C-type Sc<sub>2</sub>O<sub>3</sub>, H interstitial next to N substituting for O, lowest formation energy configuration for each q
functional: DD-r²SCAN
remark: the pair may not be bound; not checked against measurements
ΔV<sub>rel</sub> (q = +3, E<sub>F</sub> = E<sub>V</sub>): 9.5 Å3
V<sub>rel</sub> (q = +3, E<sub>F</sub> = CBM): 13.4 Å3

3C-GaP, Pd substituting for Ga, charge 0, spin 3/2, about Td symmetry, nucleus: P with 4 Ga at 2.36 to 2.37 Å, 5.94 Å from the atom with the most spin, mean of 12 alike
functional: DD-PBE0 on HSE06 geometries
remark: the ground state is unsure; the isotropic part lacks core polarization
A<sub>iso</sub>(³¹P): 14.2 MHz
dipolar ³¹P hyperfine coupling T (A∥ = A<sub>iso</sub> + 2T): 4.12 MHz